Simulation summary

Formula, Symmetry, Case, Theory, Remark, Result
ordered Ta₁.₅Nb₁.₅Pt, R32, -, DFT-r2SCAN, -, lattice constant a 7.305 angstrom; lattice parameter c 8.962 angstrom; theoretical density 14.58 g/cm3; average nearest-neighbor distance 2.652 angstrom
ScZn₃GaSe₆, R3m, -, DFT-PBEsol, -, cell volume per atom 23.1 Å³ per atom
Cu₅Si, Cmmm, -, DFT-r2SCAN, -, density of states within about 0.2 eV of the Fermi energy 0.298 states/eV per atom
Mg₂LuNbO₆, R3, -, DFT-PBEsol, doubtful, harmonic mean of the directional hole effective masses 1.911 m0
Cu2ZnSnS4, I-4, +3% uniaxial strain along [001], r2SCAN+SOC, -, energy relative to the unstrained structure 3.064 meV atom⁻¹; uniaxial stress σ (positive in tension) 1.707 GPa
ordered Rb₀.₅K₀.₅Ba₀.₅Sr₀.₅Cl₃, R3, -, PET-OMAD-S+D3(BJ) (machine-learned potential), without LO-TO splitting, top zone-centre optical mode 231 1/cm
Ag₃TaSSe₃, R3m, "(0001) biaxial strain, ε_∥ = -2.25%, ε_⊥ = 0", DFT-HSE06, -, theoretical bandgap 2.46 eV
Mo₃Cr, Immm, -, DFT-PBEsol, -, cell volume per atom 14.4 Å³ per atom
ordered Ga₁.₅Al₀.₅AsBi, Pmm2, -, DFT-PBEsol, "metallic, and in good metals electrons carry most of the heat; the lattice part leaves out scattering by electrons, so may be too high", lowest optical-branch frequency at the BZ center (negative for an imaginary mode) 32.98 1/cm; directionally averaged lattice thermal conductivity κ_L at room temperature 9.918 W/(m·K); lattice thermal conductivity (κ_xx + κ_yy + κ_zz)/3 at room temperature with one isotope per element 9.982 W/(m·K)
Mn₂WSi, Ama2, -, DFT-PBEsol, -, density of states within about 0.4 eV of the Fermi energy 1.061 states/eV per atom; isotropic shear modulus μ (Hill approximation) 121.4 GPa; E_VRH 318.4 GPa; highest zone-center phonon frequency of the computed cell 388.8 1/cm; mixing energy relative to Mn₃Si and W₃Si in the Pm3̄n structure 33.77 meV atom⁻¹; Hill-averaged Poisson ratio 0.311
CdSiAs₂, P4̄m2, -, vdW-DF2, -, cell volume per atom 27.3 Å³ per atom
TaZrV₂N₄, Pmm2, -, DFT-r2SCAN, -, cell volume per atom 10.1 Å³ per atom